Pd$_4$Ca$_2$Ge$_3$Si in No. 21, La substituting for Ca, substituted fraction x = 1/6
functional: r²SCAN+SOC
N(E) within ~0.4 eV of E$_F$: 0.432 states/eV per atom

Fr2AsOF5 in I4mm
functional: LDA
one-third of the trace of the high-frequency dielectric tensor: 2.207
n$_∞$ (orientational average): 1.486
n$_e$ − n$_o$: 0.001

PdErAsP in No. 129
functional: PBEsol
volume per atom: 17.9 Å3/atom

PtSn$_3$S$_6$Se$_2$ in No. 156, neutral S antisite on the Se site (next to 3 Pt), 36-atom supercell
functional: r²SCAN+D3(BJ)
mean outward relaxation of the nearest neighbours around the defect: -0.038 Å
max. displacement of host atoms: 0.047 Å

CrAl$_5$ intermetallic in No. 15, Mn substituting for Cr, substituted fraction x = 1/6
functional: HSE06
remark: doubtful
substitution energy E$_{sub}$: -3.57 eV

TaTe$_2$Br$_2$ in No. 12
functional: r²SCAN+D3(BJ)
a: 6.765 Å
b: 12.30 Å
lattice parameter c: 7.473 Å

Co2NiAl3 in P3m1, (11-20) surface, 4.0 Å film
functional: HSE06
total magnetic moment per atom: 0.53 μB per atom

CuAgSn$_8$ intermetallic in No. 21
functional: r2SCAN
volume per atom: 24.9 Å3/atom